| crystal | case | theory | remark | minimum Hf-O distance from the solute [Å] | minimum Hf-Mo distance from the solute [Å] | minimum Hf-Si distance from the solute [Å] | Bader charge of solute Hf [e] | hafnium solute atomic volume from Voronoi analysis [Å^3] |
|---|---|---|---|---|---|---|---|---|
| interfacial Hf in the Mo(110)/SiO2(0001) coincidence interface (crystalline SiO2, α-quartz structure, O-terminated) | most stable site, one solute atom per 1.19 nm², matched at 17:6 surface cells, rotated by 4.7°, SiO2 strained by -0.9% and -4.3% | DFT (r2SCAN) | an idealized interface, with no sites tried inside the SiO2; the partner has distorted | 2.16 | 2.78 | 2.86 | 1.70 | 15.1 |